| formula | system | method | remark | newly formed N–H bond distance in the product state [Å] |
|---|---|---|---|---|
| β-Si3N4(0001) with surface group densities of 6.0 nm⁻² for OH and 6.0 nm⁻² for NH | etch step (*N)Si(OH)3 + H2O(g) + H2O(g) → *NH + H2O(g) + Si(OH)4(g) (H2O breaking the last Si-N back bond, with a second H2O as the proton's relay; once the site has reacted with 2 H2O), simulation cell of 1.50 nm² | r²SCAN+rVV10 | the reference surface relaxed to a lower form; the surface is metastable, as it has a lower form | 1.02 |
| (101) surface of α-cristobalite SiO2 with a single-silanol density of 4.9 nm⁻² | etch step (*NH)SiF(CH3)2 + HF(g) + H2O(g) → *NH2 + H2O(g) + SiF2(CH3)2(g) (HF breaking the last Si-N back bond, with H2O as the proton's relay), simulation cell of 1.63 nm² | r²SCAN+rVV10 | - | 1.01 |